First-principles data

Task: estimate the PET-MAD-S 1.6 (machine-learned potential) result for orthorhombic Al3PAs2 (Imm2).
Answer: lowest optical phonon frequency at Γ (imaginary shown as negative) 100.8 1/cm, directionally averaged lattice thermal conductivity κ_L at 300 K 54.61 W/m-K and average κ_L at 300 K (isotopically pure) 54.61 W/m-K

Q: What does r2SCAN give for monoclinic CsHF (C2/m) (-0.75% uniaxial strain along [100])?
A: The lowest optical phonon frequency at Γ (imaginary shown as negative) is 33.85 1/cm, the average high-frequency dielectric constant is 2.067 and the isotropically averaged refractive index n(λ → ∞) is 1.438.

Task: estimate the SevenNet-l3i5 (machine-learned potential) result for tetragonal ordered Zn0.4Hg0.6Te (I-4m2).
Answer: lowest optical phonon frequency at Γ (imaginary shown as negative) 19.98 1/cm

Q: What does PBEsol give for tetragonal Ti2Mo2Ru (I4/mmm)?
A: The lowest optical phonon frequency at Γ (imaginary shown as negative) is 126.4 1/cm, the basal-plane ρ_e-ph at 300 K is 4.797 uOhm cm, the phonon-induced electrical resistivity in the c direction at 300 K is 15.17 uOhm cm, the total EPC strength λ is 0.181 and the electronic mean free path ℓ at 300 K is 17.66 nm.

Q: What does PBEsol give for tetragonal Sc2ZrIn (P4/mmm) (+1% biaxial strain in the (001) plane)?
A: The lowest optical phonon frequency at Γ (imaginary shown as negative) is 107.7 1/cm.

Task: estimate the SevenNet-l3i5 (machine-learned potential) result for orthorhombic CuHg2BSe2S2 (Pmn21).
Answer: lowest optical phonon frequency at Γ (imaginary shown as negative) 21.82 1/cm

Q: What does SevenNet-0 (machine-learned potential) give for orthorhombic Nb2Cu3 (Immm)?
A: The lowest optical phonon frequency at Γ (imaginary shown as negative) is 22.78 1/cm.

Q: What does r2SCAN give for tetragonal SrCdWMoO8 (I-4)?
A: The lowest optical phonon frequency at Γ (imaginary shown as negative) is 85.88 1/cm.

Q: What does HSE06+D3 give for orthorhombic LuScTe2BrCl (Pmm2) (+3% biaxial strain in the (001) plane)?
A: The lowest optical phonon frequency at Γ (imaginary shown as negative) is 51.42 1/cm.

Q: What does r2SCAN give for Rb2MgSnSe4 (I-4)?
A: The lowest optical phonon frequency at Γ (imaginary shown as negative) is 35.62 1/cm, the average high-frequency dielectric constant is 4.407, the isotropically averaged refractive index n(λ → ∞) is 2.099 and the double refraction (n_e − n_o) is -0.078.

Task: estimate the r2SCAN result for CaCd2Zn2Te5 (R3m) (-1.5% uniaxial strain along [0001]).
Answer: lowest optical phonon frequency at Γ (imaginary shown as negative) 10.04 1/cm

Task: estimate the r2SCAN result for tetragonal InGa2AlAs4 (I-4).
Answer: lowest optical phonon frequency at Γ (imaginary shown as negative) 75.96 1/cm

Task: estimate the PET-OMAD-S (machine-learned potential) result for rhombohedral ordered ZnS0.6Te0.4 (R3m).
Answer: lowest optical phonon frequency at Γ (imaginary shown as negative) 32.82 1/cm, directionally averaged lattice thermal conductivity κ_L at 300 K 7.160 W/m-K, κ_L perpendicular to c at 300 K 8.111 W/m-K and average κ_L at 300 K (isotopically pure) 7.361 W/m-K

Q: What does PET-MAD-S 1.6 (machine-learned potential) give for hexagonal TaNbInC (P-6m2)?
A: The lowest optical phonon frequency at Γ (imaginary shown as negative) is 49.52 1/cm.

Q: What does PBEsol give for tetragonal RhAg4 (I4/m) (-1.2% uniaxial strain along [001])?
A: The lowest optical phonon frequency at Γ (imaginary shown as negative) is 115.0 1/cm.

Q: What does PBEsol give for orthorhombic Co3Ga2Ge (Cmmm) (+2.4% shear strain between [100] and [001])?
A: The lowest optical phonon frequency at Γ (imaginary shown as negative) is 97.31 1/cm.

Task: estimate the HSE06 result for fluorite-type CoSi2 (Fm-3m) (+2.25% shear strain between [110] and [001]).
Answer: lowest optical phonon frequency at Γ (imaginary shown as negative) 333.6 1/cm

Q: What does PBEsol give for K2SnWO6 (Fm-3m)?
A: The lowest optical phonon frequency at Γ (imaginary shown as negative) is 127.8 1/cm, the average high-frequency dielectric constant is 4.798, the directionally averaged lattice thermal conductivity κ_L at 300 K is 12.46 W/m-K, the average κ_L at 300 K (isotopically pure) is 12.65 W/m-K, the isotropically averaged refractive index n(λ → ∞) is 2.190 and the double refraction (n_e − n_o) is 0.000.

Q: What does r2SCAN give for rhombohedral RbCd2BO3BrCl (R3)?
A: The lowest optical phonon frequency at Γ (imaginary shown as negative) is 23.90 1/cm.

Task: estimate the HSE12s result for tetragonal Co2NbSi2 (I4/mmm) (on the lattice of Co2HfSi2).
Answer: lowest optical phonon frequency at Γ (imaginary shown as negative) 114.0 1/cm

Task: estimate the PBEsol result for tetragonal BeAg2TiSe4 (I-4) (at 3 GPa).
Answer: lowest optical phonon frequency at Γ (imaginary shown as negative) 11.71 1/cm, average high-frequency dielectric constant 10.74 and isotropically averaged refractive index n(λ → ∞) 3.278

Q: What does r2SCAN give for tetragonal Fr4Na4Te3Se (I4mm) (+2% uniaxial strain along [110])?
A: The lowest optical phonon frequency at Γ (imaginary shown as negative) is 27.46 1/cm.

Task: estimate the PBEsol result for orthorhombic BaSrMg4In2Ga2 (Amm2).
Answer: lowest optical phonon frequency at Γ (imaginary shown as negative) 62.14 1/cm

Q: What does PBEsol give for ScTiMn4 (F-43m) (-3% biaxial strain in the (111) plane)?
A: The lowest optical phonon frequency at Γ (imaginary shown as negative) is 172.8 1/cm.